When Ir2B (P63/mmc) is calculated with r2SCAN, intrinsic part, bands filled at 300 K, the SHC for spin along the spin-current direction (r2SCAN) is 243 ħ/e S/cm and the spin Hall conductivity σSH from the r2SCAN meta-GGA is 16 ħ/e S/cm.